First-principles data

monoclinic HfO2 (P21/c), In on Hf's site next to interstitial H, charge -1, spin 1/2, about C1 symmetry, nucleus: Hf with 7 O at 2.10 to 2.24 Å and 1 H at 2.38 Å, with the most spin
functional: DD-PBE0 on HSE06 geometries
remark: hardly checked against measurements for such a metal; this charge is never the stable one; the orbital term is left out, and may be large; the isotropic part lacks core polarization
isotropic hyperfine coupling constant of ¹⁷⁷Hf: -12.5 MHz
¹⁷⁷Hf anisotropic hyperfine parameter b (A∥ = a + 2b): 7.48 MHz